- Be8Se9 in C2: r2SCAN+rVV10 crystallographic density Dx 4.32 g cm⁻³, signed distance to the hull of all other phases (positive above) 57 meV per atom, cohesive energy Ec 4.09 eV atom⁻¹